We ran LAK on r²SCAN geometries on a Zn atom (bonded to 4 O; 2.97 Å from the defect) at interstitial H (charge -1; as a hydroxyl; nearest metals Zn at 2.2 Å, Zn at 2.4 Å, Ga at 2.4 Å, Zn at 2.7 Å and Zn at 2.8 Å) in amorphous In-Ga-Zn oxide (In:Ga:Zn = 1:3:6) (remark: such values missed their lab check; a learned potential made the glass; metals trap two of the electrons, and in HSE06 such forms are almost never as stable as charge +1; includes a lasting rearrangement of the glass) and found that its ⁶⁷Zn quadrupolar coupling constant C_Q is 28.9 MHz. We ran LAK on r²SCAN geometries on a Zn atom (bonded to 4 O; 2.79 Å from the defect) at an O vacancy holding two H (charge +2; as one H on metal and a hydroxyl; the missing O was bonded to 4 Zn; nearest metals Zn at 1.7 Å, Zn at 2.0 Å, Zn at 2.2 Å, Zn at 2.6 Å and In at 3.1 Å) in amorphous indium-zinc oxide (1:5 In:Zn) (remark: such values missed their lab check; a learned potential made the glass; includes a lasting rearrangement of the glass) and found that its ⁶⁷Zn quadrupolar coupling constant C_Q is 18.4 MHz. When a Zn atom (bonded to 4 O; 2.74 Å from the defect) at interstitial H (charge -1; as H on metal; nearest metals Zn at 1.7 Å, Zn at 1.7 Å, Zn at 2.6 Å, Ga at 2.7 Å and Zn at 2.7 Å) in amorphous Ga-Zn oxide (Ga:Zn = 1:2) is calculated with LAK on r²SCAN geometries (remark: such values missed their lab check; a learned potential made the glass; usually not the lowest form at this charge), the ⁶⁷Zn quadrupolar coupling constant C_Q is 19.5 MHz. When a Zn atom (bonded to 4 O; 3.79 Å from the defect) at an O vacancy holding one H (charge -1; as H on metal; the missing O was bonded to 1 In, 1 Ga and 2 Zn; nearest metals Ga at 1.5 Å, Zn at 1.9 Å, In at 2.0 Å, Zn at 2.7 Å and Zn at 2.8 Å) in amorphous multicomponent oxide with In, Ga and Zn cations in a mole ratio of 5:1:6 is calculated with LAK on r²SCAN geometries (remark: such values missed their lab check; a learned potential made the glass; it may ionize in a larger cell; metals trap two of the electrons, and in HSE06 such forms are almost never as stable as charge +1), the ⁶⁷Zn quadrupolar coupling constant C_Q is 20.1 MHz.